Fm-3m VH2(110) on P21/c La2SiO5(010) was studied in r2SCAN+rVV10, where its minimum atom–atom distance between film and substrate equals 2.02 Å and its interface dipole equals 1.60 eV. an interfacial Mg_Ge or Mg_Si defect in the Si<sub>0.5</sub>Ge<sub>0.5</sub>/Si(111) heterostructure (1.95 × 10¹⁴ atoms per square centimeter) was studied in r2SCAN meta-GGA (remark: the alloy is an ordered stand-in), where its relative energy E<sub>rel</sub> on an interior Si lattice site (main interface site taken as zero) equals 0.49 eV, its energy at the substitutional site in the sixth Si atomic layer relative to the main interface site equals 0.49 eV, its energy difference ΔE (substitutional site in the 3rd Si atomic plane minus main interfacial site) equals 0.47 eV, its energy on the substitutional site in the first atomic layer of Si relative to the main interface site equals 0.33 eV, its relative energy E<sub>rel</sub> at the germanium site in the 1st atomic plane of Si<sub>0.5</sub>Ge<sub>0.5</sub> (main interface site taken as zero) equals 0.05 eV and its relative energy E<sub>rel</sub> at the silicon site in the 1st atomic plane of Si<sub>0.5</sub>Ge<sub>0.5</sub> (main interface site taken as zero) equals 0.01 eV. the palladium(001)/La-ended X1 oxyorthosilicate-type lanthanum oxyorthosilicate (010) interface was studied in r2SCAN+rVV10, where its equilibrium interfacial distance d<sub>0</sub> equals 1.58 Å. Within dielectric-dependent PBE0, gallium nitride with an a-Zr<sub>0.6</sub>Ti<sub>0.4</sub>O<sub>1.22</sub>N<sub>0.52</sub> overlayer (remark: a learned potential made the glass) is found to have a computed insulator band gap of 3.588 eV. a germanium selenide (001) (Pnma)/SiGe(110) (F-43m) heterostructure was studied in r2SCAN+rVV10 with HSE06 band edges, where its E<sub>v</sub>(film) - E<sub>v</sub>(substrate) equals -0.31 eV and its E<sub>c</sub>(film) - E<sub>c</sub>(substrate) equals 0.02 eV. the crystalline HfYN<sub>2</sub>/a-HfO<sub>2</sub> interface, interfacial oxygen 4.5 nm⁻² was studied in r2SCAN with HSE06 band edges (remark: a learned potential made the glass; doubtful), where its φ<sub>Bp</sub> equals 3.964 eV. a film of indium on 4H-SiC(0001) was studied in r2SCAN with HSE06 band edges (remark: this method failed its lab check), where its φ<sub>Bn</sub> equals 1.24 eV and its φ<sub>Bp</sub> equals 1.90 eV. In experiments on In on SiC (6H), the Schottky barrier for electrons is 0.84 eV (300 K, n-type, I-V). Pm-3m NdCd(110) on R3m BaTiO3(11-20) was studied in r2SCAN+rVV10 (remark: this method failed a lab check: work of separation), where its work per unit area to separate the interface into two free surfaces equals 2.28 J m-2. Within r2SCAN with HSE06 band edges, ScPt on AlGaN2(10-10) (remark: this method failed its lab check) is found to have a φ<sub>Bn</sub> of 2.01 eV and a φ<sub>Bp</sub> of 2.18 eV. Within HSE06 hybrid DFT, Al-doped Er<sub>3</sub>Si<sub>5</sub>(0001)/Si(111) interface (Al on Si site) (1.3 × 10¹⁴ atoms per square centimeter) (remark: the reference site may not be converged; an idealized interface; the same calculation in r2SCAN failed its lab check) is found to have an energy of segregation from the silicon interior to the interface of -1.10 eV, a bulk-to-interface segregation energy ΔE<sub>seg</sub> (Er<sub>3</sub>Si<sub>5</sub> bulk reference) of 0.10 eV and a relative solute energy in bulk Er<sub>3</sub>Si<sub>5</sub> (solute in bulk Si taken as zero) of -1.20 eV. P63/mmc Mg(0001) on Fm-3m Au(111) was studied in r2SCAN+rVV10, where its work per unit area to separate the interface into two free surfaces equals 2.47 J m-2, its minimum atom–atom distance between film and substrate equals 2.59 Å and its ΔΦ (film relative to the substrate) equals -1.36 eV. Within r2SCAN+rVV10 with HSE06 band edges, a film of MnIr(112) (P4/mmm) on boron arsenide (110) (F-43m) (remark: this method failed a lab check: a barrier's change between two metals on one substrate) is found to have a φ<sub>Bn</sub> of 1.56 eV and a φ<sub>Bp</sub> of 0.19 eV. Within r2SCAN+rVV10, Fm-3m Al(111) on P63/mmc Cr2AlC(0001) is found to have a work per unit area to separate the interface into two free surfaces of 5.05 J m-2, a minimum atom–atom distance between film and substrate of 2.62 Å and a ΔΦ (film relative to the substrate) of -0.62 eV. Within r2SCAN meta-GGA, interstitial hydrogen segregated at the CoSi<sub>2</sub>(110)/Si(110) interface (0.8 × 10¹⁴ atoms per square centimeter) (remark: the contact is strongly strained; an idealized interface; this method failed its lab check) is found to have an energy of segregation from the silicon interior to the interface of -1.73 eV and a bulk-to-interface segregation energy ΔE<sub>seg</sub> (CoSi<sub>2</sub> bulk reference) of -0.87 eV. Within r2SCAN meta-GGA, Na as an interstitial at the interface of Ge on Si(110) (0.8×10¹⁴ per cm²) is found to have an energy of segregation from the silicon interior to the interface of -0.43 eV and an energy of segregation from the germanium interior to the interface of -0.01 eV. Within r2SCAN meta-GGA, Rh2Sn on SiGe(001) is found to have an interface energy E<sub>int</sub> of -0.24 J m-2. amorphous Dy0.9Hf0.1O1.55 on GaP was studied in r2SCAN meta-GGA (remark: a learned potential made the glass; this method failed its lab check), where its mass density of the insulator equals 8.281 g/cc and its optical permittivity of the dielectric equals 3.834. Pnma LaYO3(001) on R-3m B6As(10-11) was studied in r2SCAN+rVV10, where its work per unit area to separate the interface into two free surfaces equals 1.94 J m-2, its minimum atom–atom distance between film and substrate equals 1.42 Å and its interface dipole equals -2.80 eV. Within r2SCAN with hybrid band edges, SiGe with an a-Ta<sub>0.9</sub>Si<sub>0.1</sub>O<sub>2.45</sub> overlayer (remark: a learned potential made the glass; this method failed its lab check) is found to have an electron injection barrier of 1.037 eV and a hole injection barrier of 3.871 eV. Within r2SCAN meta-GGA, the Al-on-Ga or Al-on-In substitutional defect at the interface of In<sub>0.5</sub>Ga<sub>0.5</sub>As on (001) InP (1.43 × 10¹⁴ atoms per square centimeter) is found to have an E(In site, bulk InP) − E(main interface site) of 0.03 eV, an energy at the In site in the seventh atomic layer of InP relative to the main interface site of 0.02 eV, a solute energy measured from the principal interface site (substitutional for In, third InP atomic plane) of 0.00 eV, a relative energy E<sub>rel</sub> at the indium site in the 1st atomic plane of InP (main interface site taken as zero) of 0.07 eV, an E(In site, bulk In<sub>0.5</sub>Ga<sub>0.5</sub>As) − E(main interface site) of 0.18 eV and an E(Ga site, bulk In<sub>0.5</sub>Ga<sub>0.5</sub>As) − E(main interface site) of 0.16 eV. Within r2SCAN+rVV10, the indium monosulfide (101) (Pnnm)/Na<sub>2</sub>PtO<sub>2</sub>(011) (Immm) interface is found to have a work per unit area to separate the interface into two free surfaces of 0.70 J m-2, a minimum atom–atom distance between film and substrate of 2.18 Å and an interface dipole of 2.03 eV. Within r2SCAN meta-GGA, a film of lanthanum hexaboride on InGaP<sub>2</sub>(110) is found to have an interface energy E<sub>int</sub> of 0.83 J m-2. the bismuth(0001)/tugarinovite-type molybdenum dioxide (100) interface was studied in r2SCAN+rVV10, where its reversible work per unit area to separate the interface into two free surfaces equals 0.50 J m-2, its effective work of adhesion min(W<sub>sep</sub>, 2γ_metal) equals 0.50 J m-2, its wetting angle θ equals 53 degrees and its equilibrium interfacial distance d<sub>0</sub> equals 2.32 Å. Within HSE06 hybrid DFT, P replacing N at the interface between AlN and the GaN(0001) substrate (2.85 × 10¹⁴ atoms per square centimeter) is found to have a bulk-to-interface segregation energy ΔE<sub>seg</sub> (GaN bulk reference) of 0.00 eV, a bulk-to-interface segregation energy ΔE<sub>seg</sub> (AlN bulk reference) of -1.36 eV and an energy change on moving the impurity from the interior of GaN to the interior of AlN of 1.36 eV.